Calculated properties

- AlGa$_{4}$NP$_{4}$ (No. 160): r2SCAN average volume per atom 18.2 Å³/atom